First-principles data

Compound & Space group & Case & Method & Remark & Result \\
\hline
tetragonal Mg$_{2}$LaSi$_{2}$ & P4/mmm & Zn dopant on a Si site, 1 in every 16 substituted & DFT-r2SCAN & - & lattice parameter along the a axis 4.315 angstrom; unit-cell parameter c 5.853 angstrom; ⟨d$_{NN}$⟩ at the dopant site 2.328 angstrom; relative change in volume per atom 0.342 % \\
monoclinic Ti$_{2}$Mo$_{3}$Si$_{3}$ & C2/c & Ag dopant on a Ti site, 1 in every 8 substituted & r²SCAN+rVV10 & - & density of states within about 0.4 eV of the Fermi energy 0.582 states/eV per atom \\
rhombohedral SrMg$_{2}$Pt(11$\bar{2}$0) surface & R3m & thickness t = 13.8 Å & PET-MAD-S 1.6 (machine-learned potential) & - & γ$_{surf}$ 0.76 J m⁻² \\
wolframite InNbO$_{4}$(010) surface & - & thickness t = 5.8 Å & HSE03 & - & calculated E$_{g}$ 4.44 eV \\
TaFe4In & F-43m & neutral In vacancy, 24-atom cell & MS-B86bl & - & density of states within about 0.4 eV of the Fermi energy 0.751 states/eV per atom; spin polarization near the Fermi level -6.07 %; net spin magnetic moment per cell 27.52 μ_B; maximum local spin moment 2.165 μ_B \\
monoclinic ordered Ba$_{0.5}$Sr$_{0.25}$Ca$_{0.25}$Se$_{0.75}$S$_{0.25}$ & Pm & - & r²SCAN-L & doubtful: it includes the strain energy of another functional's geometry & alloy formation enthalpy from the P2/m parent compounds Ba$_{2}$SrCaSe$_{4}$ and Ba$_{2}$SrCaS$_{4}$ 3.462 meV/atom \\
orthorhombic FeCo$_{6}$Ga$_{5}$ & Cmmm & - & DFT-r2SCAN & doubtful: it includes the strain energy of another functional's geometry & formation energy from the elements -0.19 eV/atom \\
orthorhombic Pd$_{6}$AgZn$_{2}$(010) surface & Fmmm & thickness t = 10.9 Å & PET-OMAD-S (machine-learned potential) & - & γ$_{surf}$ 1.80 J m⁻² \\